Computed values

DFT (LDA) run on VTiCN (P4mm, tetragonal) finished: density of states within about 0.2 eV of the Fermi energy = 0.555 states/eV per atom
WC run on Co4NiNb (F-43m, cubic), in the NbRhCo4 lattice finished: density of states within about 0.2 eV of the Fermi energy = 1.761 states/eV per atom, spin polarisation of the electronic states near the Fermi level = -67.49 %, largest on-site spin moment = 1.084 μB
TPSS run on Mg2AsP3 (C2, monoclinic) finished: atomic volume = 22.2 Å³/atom
PET-MAD-S 1.6 (machine-learned potential) run on Al4P3Bi (R3m, rhombohedral) finished: lowest ω_opt(Γ) (< 0 if imaginary) = 47.87 cm-1
DFT (r2SCAN) run on ZnAl2Se4 (I-42m), +2% biaxial strain in the (110) plane, other dimensions held finished: calculated minimum vertical band gap = 2.424 eV; vs experiment: unstrained ZnAl2Se4 (I-4): band gap 3.5 eV (single crystal, 298 K)
DFT (r2SCAN) run on SnGeSSe (R3m, rhombohedral), biaxial ε∥ = +3%, (0001) plane finished: E_strain = 9.447 meV per atom, average in-plane normal stress (+ tensile, − compressive) = 2.127 GPa
r2SCAN+D3(BJ) run on As3PSe6 (Pm), on the lattice of As3PTe6 finished: lowest ω_opt(Γ) (< 0 if imaginary) = -100.6 cm-1
WC run on CoBaF6 (R-3m, rhombohedral) finished: magnetic moment per atom = 0.12 μ_B/atom
PET-OMat-S+D3(BJ) (machine-learned potential) run on Ba2SeH2 (I4/mmm), -1% biaxial strain in the (100) plane finished: atomic volume = 23.5 Å³/atom
DFT (r2SCAN) run on CoRuTa6 (Pm-3, cubic) finished: λ = 0.373, electronic mean free path ℓ at 300 K = 5.440 nm
PET-MAD-S 1.6 (machine-learned potential) run on Al2Ga3As4Sb (Cm, monoclinic) finished: Debye temperature derived from elastic moduli = 322.2 K
r2SCAN+D3(BJ) run on NbTa2AsB2 (Amm2, orthorhombic) finished: atomic volume = 14.2 Å³/atom
DFT-PBEsol run on Cr2PbO6 (P-31m, trigonal) finished: magnetic moment per atom = 0.23 μ_B/atom
DFT-PBEsol run on HgCd2MgS4 (I-42m, tetragonal) finished: formation energy per atom = -0.72 eV/atom
PET-OMat-S (machine-learned potential) run on GaV2ZrN (Cmcm, orthorhombic) finished: transverse acoustic velocity vT in polycrystalline form = 3.406 km s⁻¹, Debye temperature derived from elastic moduli = 472.4 K
DFT (LDA) run on RhSrGeSi2 (I4mm, tetragonal) finished: calculated band-gap energy = 0.00 eV
DFT (LDA) run on NbTaN (P4/nmm, tetragonal) finished: single-crystal elastic constant C33 = 445.3 GPa, single-crystal elastic constant C44 = 93.21 GPa, Voigt-Reuss-Hill Poisson ratio ν_VRH = 0.312, polycrystalline P-wave velocity = 5.948 km s⁻¹, transverse acoustic velocity vT in polycrystalline form = 3.111 km s⁻¹, Debye temperature derived from elastic moduli = 446.0 K
DFT (r2SCAN) run on Al5P4As (I-4m2), -1.2% uniaxial strain along [100] finished: cell parameter along the c axis = 27.71 Å, mass density = 2.663 g/cm³, nearest-neighbor distance averaged over all atoms = 2.373 Å, shortest center-to-vertex distance in the As coordination polyhedron = 2.424 Å, longest As bond length in the first coordination shell = 2.431 Å, average strain perpendicular to the loading direction = 0.294 %
DFT-PBEsol run on In4NP3 (R3m), +3% biaxial strain in the (0001) plane (remark: without LO-TO splitting) finished: highest Γ-point phonon frequency = 487 cm-1
DFT-PBEsol run on Au3LaB (Pm-3m, cubic) finished: formation energy per atom = -0.27 eV/atom
rev-vdW-DF2 run on LaIrZn (P-6m2), +2.4% uniaxial strain along [1-100], other dimensions held finished: lowest ω_opt(Γ) (< 0 if imaginary) = 62.47 cm-1
DFT-PBEsol run on AlInSc2N4 (P4mm, tetragonal) finished: formation energy per atom = -1.24 eV/atom
DFT (LDA) run on Mo2W2Si5Ge3 (I4mm, tetragonal) (remark: doubtful: it includes the strain energy of another functional's geometry) finished: formation energy referenced to the P4/mmm phases of WMoGe4 and WMoSi4 = 18.68 meV per atom
DFT-PBEsol run on NbFeF6 (Fm-3m, cubic) finished: length of lattice vector a = 7.988 Å, mass density = 3.425 g/cm³, nearest-neighbor distance averaged over all atoms = 1.974 Å, shortest center-to-vertex distance in the Fe coordination polyhedron = 2.028 Å, longest Fe bond length in the first coordination shell = 2.028 Å